## TiVSi in P4/nmm, no. 129
DFT-PBEsol results
average DOS within approximately ±0.2 eV of the Fermi level: 0.517 states/eV per atom

## HfWAu8 in Cmmm, no. 65
rev-vdW-DF2 results
average DOS within approximately ±0.2 eV of the Fermi level: 0.523 states/eV per atom